| formula | space group | system | method | remark | surface formation energy [J/m^2] |
|---|---|---|---|---|---|
| (010)-oriented GaAlBAs₃ surface | Cm, monoclinic | thickness t = 9.4 Å | WC | doubtful: it includes the strain energy of another functional's geometry | 0.75 |
| (010)-oriented FrZnI₃ surface | Cmc2₁, orthorhombic | thickness t = 7.4 Å | DFT-PBEsol | - | 0.05 |